Calculated properties

formula  symmetry  theory  remark  result
hexagonal Y₃NiAl₅  P6̄2m  r2SCAN  metallic, and in good metals electrons carry most of the heat  electronic thermal conductivity from the Wiedemann–Franz law at 300 K 30 W/mK; bulk-to-shear modulus ratio 1.33; longitudinal speed of sound 6.41 km s⁻¹; shear sound velocity 3.93 km s⁻¹; average acoustic velocity 4.34 km s⁻¹; θD 476 K; minimum lattice thermal conductivity κ_min 1.1 W/mK
orthorhombic DyAlGe  Cmcm  r2SCAN  metallic, and in good metals electrons carry most of the heat  κe at 300 K (Wiedemann–Franz, PBEsol) 37 W/mK; bulk-to-shear modulus ratio 1.43; longitudinal speed of sound 4.91 km s⁻¹; shear sound velocity 2.95 km s⁻¹; average acoustic velocity 3.27 km s⁻¹; θD 358 K; minimum lattice thermal conductivity κ_min 0.81 W/mK